- YRuSi (Pnma, orthorhombic), r2SCAN structure, axes b < a < c: PBEsol G/A (ballistic) across (001) 0.445 ×10¹⁵ S/m², G/A (ballistic) across (100) 0.319 ×10¹⁵ S/m², G/A (ballistic) across (010) 0.554 ×10¹⁵ S/m², G/A (ballistic) across (110) 0.498 ×10¹⁵ S/m², G/A (ballistic) across (101) 0.383 ×10¹⁵ S/m², G/A (ballistic) across (011) 0.528 ×10¹⁵ S/m²
- clean W(110), Cl atom (in AlCl; bonded to Al) of reacted AlCl3 (split into AlCl (on W) and 2 × Cl (on W)), coverage 0.88 per nm²: r2SCAN ΔSCF on r2SCAN+rVV10 geometries (remark: not checked against measurements; other products may be lower) initial-state contribution to the Cl 2p3/2 core-level shift relative to Cl bonded to Al in gas-phase AlCl3, with the work function of the adsorbate-free surface added -0.64 eV
- elementary step SiH3N(CH3)2* + * → SiH2N(CH3)2* + H* on tetragonal MoSi2(112) with Si termination: r2SCAN+rVV10//rev-vdW-DF2 (remark: the same calculation in rev-vdW-DF2 missed its lab check; the saddle has no imaginary mode on a rigid slab) barrier height from the adsorbed reactant to the transition state 0.48 eV, transition-state energy referenced to the vapour-phase reactant -0.90 eV
- amorphous HfO2 bearing 6.7 OH groups per square nanometer, surface O atom (bonded to 2 Hf; accepting an H bond from N; 1.4 Å below the adsorbate-free surface's top heavy atom) beside reacted Hf(NMe2)4 (turned into C8H25HfN4 (with H from the slab, on Hf and O)), coverage 0.84 per nm²: r2SCAN on r2SCAN+rVV10 geometries (remark: one small patch, and a learned potential made the glass; other products may be lower) Bader atomic charge q(O) in the electronic ground state -1.27 e, Bader charge of O with the core hole (hole charge included) -0.76 e
- gaseous Mn(OAc)2, name: bis(acetato)manganese: binary-encounter-Bethe (BEB) theory on Hartree-Fock orbitals with an ωB97M-V threshold (remark: not checked against measurements; Hartree-Fock's electronic state may differ from DFT's) maximum of the total ionization cross section σ_ion(E) for electron collisions 16.2 Å², energy of the electron-impact ionisation cross-section maximum 95 eV
- the gas-phase dissociation SbCl3(PH3) → SbCl2(PH3) + Cl: CCSD(T)//ωB97X-D3(BJ) (remark: not checked against measurements) bond dissociation energy at 0 K 3.36 eV
- IGZO (P2/m, monoclinic), substitutional Rh on the Ga site, with its cations ordered, net spin 1 μB at charge +1 and 2 μB at charge 0: HISS configuration coordinate displacement ΔQ for the +1/0 transition 2.81 amu^½ Å, largest atom displacement on changing charge state, +1/0 0.28 Å
- quartz (silica) (P3_221, trigonal), Al–F defect pair (Al(Si)–F(O)), charge 0, C1 symmetry: r²SCAN interatomic distance d_Al–O from the defect Al, averaged over 3 adjacent O atoms 1.693 Å, d(F–Si) at the defect 1.656 Å, net spin magnetic moment 0 μ_B
- structurally rearranged OH-functionalized amorphous Al2O3 surface following OH-to-Br ligand exchange at 3.6 nm⁻², 1.11 nm² cell: r2SCAN+rVV10 (remark: a rebuilt layer, which a real surface needn't reach; one patch of a glass that a learned potential made) vacuum level shift relative to the unmodified surface, referenced to the electrostatic potential deep in the slab 2.52 eV
- a-SiCN:H with 21 at.% H (modeled as Si46N32C26H28), one NH3 molecule, at one cell's lowest site, centred 2.33 Å from the nearest atom of the undisturbed glass, closest contact N to H 2.18 Å, at rest: r2SCAN+rVV10 (remark: the glass is a bond-switching model; for the intact gas, which may also react with the glass) harmonic wavenumber ν̃ of the 7th highest guest mode in a rigid glass matrix 290 cm⁻¹, harmonic wavenumber ν̃ of the 8th highest guest mode in a rigid glass matrix 260 cm⁻¹, harmonic wavenumber ν̃ of the 9th highest guest mode in a rigid glass matrix 160 cm⁻¹, harmonic wavenumber ν̃ of the 10th highest guest mode in a rigid glass matrix 110 cm⁻¹
- AlN(0001) with 3/4 ML NH2 and 1/4 ML NH3 on the top-layer Al atoms, (ethylcyclopentadienyl)(pyrrolyl)ruthenium adsorbed, 1.00 nm² cell: transition-state theory on optB88-vdW//r2SCAN+rVV10 (remark: not checked against measurements; the polar slab has an unscreened field) Arrhenius desorption activation energy of the intact molecule at 250 °C 0.85 eV, base-10 logarithm of the rate constant for desorption of the intact molecule in s⁻¹ at 150 °C 7.6, base-10 logarithm of the rate constant for desorption of the intact molecule in s⁻¹ at 250 °C 9.6, base-10 logarithm of the rate constant for desorption of the intact molecule in s⁻¹ at 350 °C 10.9, base-10 logarithm of the rate constant for desorption of the intact molecule in s⁻¹ at 450 °C 11.8
- otherwise adsorbate-free GaN(10-10) surface, reaction H* + H* → H2(g) (recombinative desorption) at two top atoms that surface each other across a trough (Ga-H and N-H), 1.32 nm² cell: r2SCAN+rVV10 transition-state interatomic distance of the H–H bond made in the reaction 0.87 Å, transition-state interatomic distance of the Ga–H bond broken in the reaction 1.91 Å, transition-state interatomic distance of the N–H bond broken in the reaction 1.63 Å, lower bound on the imaginary vibrational wavenumber of the transition state 458 cm⁻¹
- gas-phase reaction SnMe3(NiPr2) → SnHMe3 + iPrN=CMe2: PBE0-D3(BJ) magnitude of the imaginary frequency at the transition state 854 cm⁻¹, C-H distance of the breaking bond at the TS 1.586 Å, Sn-N distance of the breaking bond at the TS 2.428 Å, dTS(Sn-H), forming bond 1.932 Å
- aqueous cleavage of the Si-C bond of Si(OH)3-CH2NH2 (a cluster model of a low-k film, as made or after a plasma) by OH⁻, 3 further explicit waters, etchant at 1 mol/L, associative path: ωB97M-V/SMD//B3LYP-D4 (remark: this method missed its lab check) Gibbs energy of activation at 25 °C taken as the largest increase from the reactants or any preceding minimum 100.4 kJ mol⁻¹, log10 k (Eyring, per bond, k in s⁻¹, 25 °C, 1 M etchant) -4.8, log k2 (Eyring, per bond, k2 in M⁻¹ s⁻¹, 25 °C, infinite dilution) -3.0
- 3C-SiC (F-43m), Mn on Si's site, charge +1, 2 unpaired electrons, no free-carrier scattering: HSE06 (partly with r2SCAN force constants) + T-matrix and Boltzmann transport (remark: the same calculation in r2SCAN missed its lab check on dopants that give free carriers; the defect's scattering is probably a little low; leaves out scattering by the defect's spin or reorientation; may not be converged in the phonon mesh; from a small supercell, whose images affect the defect strongly) lattice heat conductivity for 1 × 10¹⁷ defects per cubic centimetre at 300 K 540 W/(m·K), 300 K lattice thermal conductivity at a defect density of 1E18 cm-3 529 W/(m·K), phononic thermal conductivity at 300 K with 1 × 10¹⁹ defects per cubic centimetre 459 W/(m·K), κL at 300 K with 1 × 10²⁰ defects/cm³ 281 W/(m·K), lattice thermal conductivity κL (300 K, 1e21 defects/cm³) 130 W/(m·K)
- tetragonal ZrO2 (P42/nmc) with cation sites 3.12% occupied by Si and O sites 3.12% vacant, uncompensated, stress-free, one quasi-random Zr31SiO62 cell: HSE06 (remark: not checked against measurements) calculated band gap (counting any defect levels) 2.11 eV